DFT results

otherwise H-covered Si(001)-2×1, reaction SiHCl* → Si* + HCl(g) (elimination from an adsorbed fragment; the group's Cl leaves with one of its own H atoms) bridging the two atoms of one dimer (Si and Si), 2.36 nm² cell by r2SCAN+rVV10 (remark: not checked against measurements) => activation barrier 2.63 eV, reverse barrier (from the adsorbed products) 0.20 eV
α-cristobalite SiO2(101) with a surface fluorine density of 4.9 nm⁻², etch step (*O)3SiF + HCl(g) → (*O)2SiClF + *OH (HCl breaking the Si-O back bond), computational cell spanning 1.63 nm² in the surface plane by HSE06-D3(BJ)//r2SCAN+rVV10 (remark: r2SCAN+rVV10 missed its lab check on barriers) => activation barrier (from the adsorbed state) 1.50 eV, transition-state energy (relative to the separated reactants) 1.30 eV, reverse barrier 0.52 eV, overall barrier (largest rise from any state to a later one) 1.50 eV